Simulation summary

At the hybrid DFT (HSE06) level, a F interstitial defect paired with substitutional As (F_i–As_Si) in Si (elemental silicon) (charge +1, spin 1/2, about Cs symmetry, nucleus: Si with 4 Si at 2.32 to 2.35 Å, 2.32 Å from the atom with the most spin, mean of 2 alike) (remark: this charge is never the stable one; probably depends on the cell's size) shows an atomic spin population (Voronoi partitioning) of 0.040 electrons, a spin-up minus spin-down s occupation in the atom's PAW sphere of 0.004 electrons, a site-projected net spin of p character (PAW sphere) of 0.006 electrons and a d-projected spin magnetization within the atom's PAW sphere of 0.003 electrons.